Simulation summary

Calculations on Zr3Ru3V2Si (P-6) with DFT (r2SCAN) (remark: doubtful: the cell and its end members may not have kept one structure) yield an energy of mixing from ZrRuSi and ZrRuV in the P-62m structure of 27.93 meV/atom.